formula, case, theory, remark, result
substitutional S on the Rh site 3.3 Å below the Si-terminated (011) surface of MnP-type RhSi, "crystal axes b, a, c in order of increasing length", RPBE on rescaled rev-vdW-DF2 geometries, the same calculation in rev-vdW-DF2 missed its lab check on pure metals, "substitution energy of S for Rh (S referenced to gas-phase H2S minus H2, Rh to solid Rh) 3.19 eV"
Ga in place of one Si atom 4.9 Å below the Ni/Si-terminated NiSi(111) surface, axes b < a < c, BEEF-vdW on rescaled rev-vdW-DF2 geometries, the same calculation in rev-vdW-DF2 missed its lab check on pure metals, "Ga-on-Si defect formation energy E_f (chemical potentials: gas-phase GaH3 − 3/2 H2 for Ga, elemental solid for Si) -1.12 eV"
single B_Ru defect on a site 2.3 Å under the stepped (10-15) surface of Ru, -, r2SCAN+rVV10 on rescaled rev-vdW-DF2 geometries, the same calculation in rev-vdW-DF2 missed its lab check on pure metals, "B-on-Ru defect formation energy E_f (chemical potentials: gas-phase BH3 − 3/2 H2 for B, elemental solid for Ru) 0.14 eV; segregation energy relative to the equivalent site 3.9 Å below the surface (negative if this site is favored) -0.87 eV"
one S atom filling a single Ru vacancy 1.3 Å beneath the Al-terminated (100) facet of RuAl, -, r2SCAN+rVV10 on rescaled rev-vdW-DF2 geometries, "the same calculation in rev-vdW-DF2 missed its lab check on pure metals; metastable, as the impurity lies over 1 eV lower away from the site", "substitution energy of S for Ru (S referenced to gas-phase H2S minus H2, Ru to solid Ru) 2.15 eV; segregation energy relative to the equivalent site 4.3 Å below the surface (negative if this site is favored) 0.48 eV"
Si in place of one Ti atom 4.2 Å below the Si-terminated C49-TiSi2(021) surface, axes a < c < b, r2SCAN+rVV10 on rescaled rev-vdW-DF2 geometries, the same calculation in rev-vdW-DF2 missed its lab check on pure metals; the real surface would probably be partly covered by its own adatoms, Si-for-Ti substitution energy vs. solid silicon and titanium 4.94 eV
Mo in place of one Ir atom 3.8 Å below the Ir(100) surface, -, RPBE on rescaled rev-vdW-DF2 geometries, "the same calculation in rev-vdW-DF2 missed its lab check on pure metals; the real surface reconstructs, unlike this one", Mo-for-Ir substitution energy vs. solid molybdenum and iridium -0.95 eV
δ-Ni2Si(100) slab in which one Si atom 3.1 Å below the Ni-terminated surface is replaced by Ge, "crystal axes b, a, c in order of increasing length", BEEF-vdW on rescaled rev-vdW-DF2 geometries, the same calculation in rev-vdW-DF2 missed its lab check on pure metals; the clean slab may be magnetic, Ge-for-Si substitution energy vs. solid germanium and silicon 0.79 eV
Cu in place of one Rh atom in the top plane of the Rh(110) surface, -, r2SCAN+rVV10 on rescaled rev-vdW-DF2 geometries, the same calculation in rev-vdW-DF2 missed its lab check on pure metals, Cu-for-Rh substitution energy vs. solid copper and rhodium -0.28 eV; segregation energy relative to the equivalent site 5.2 Å below the surface (negative if this site is favored) -0.54 eV